Simulation summary

AM05 predicts that a Zr dopant on a Hf site in HfAg<sub>3</sub>S<sub>4</sub> (space group P-43m) (substitution level 1/4) (remark: doubtful: it includes the strain energy of another functional's geometry) has a substitution energy of 0.07 eV.
r2SCAN predicts that ordered ZrSi<sub>0.25</sub>Ge<sub>1.75</sub> (space group Cm) has a transverse elastic wave velocity in the polycrystal of 3.437 km s⁻¹ and a Debye temperature from elastic constants of 431.5 K.
As measured, Al2O3 (phase not stated) has a mean surface energy of 0.905 J/m² (polycrystal). PBEsol predicts that the (001) face of θ-Al<sub>2</sub>O<sub>3</sub> (10.9 Å slab) has a surface formation energy of 1.67 J/m^2.
PBEsol gives the (010) face of Sr<sub>2</sub>PtZn (space group P2<sub>1</sub>/m) (8.8 Å slab) a density of states within about 0.2 eV of the Fermi energy of 0.454 states/eV per atom.
PBEsol predicts that a Sb dopant on a Pt site (site 1 of 2) in D024 TiPt<sub>3</sub> (space group P6<sub>3</sub>/mmc) (substitution level 1/24) has a density of states within about 0.4 eV of the Fermi energy of 0.647 states/eV per atom.
PBEsol gives a neutral missing La atom in La<sub>2</sub>RuZn<sub>3</sub> (space group R-3m) (24-atom simulation cell) a density of states within about 0.4 eV of the Fermi energy of 0.640 states/eV per atom.
PBEsol predicts that neutral Mo on the Li site in Li<sub>2</sub>MoOF<sub>5</sub> (space group Cm) (27-atom simulation cell) has a total spin moment m<sub>s</sub> of the cell of 6 Bohr magnetons.
MACE-MPA-0 (machine-learned potential) predicts that HfFeIr<sub>2</sub>CoNiGa<sub>2</sub> (space group I2<sub>1</sub>2<sub>1</sub>2<sub>1</sub>) has a volume per atom of 14.1 Å³/atom.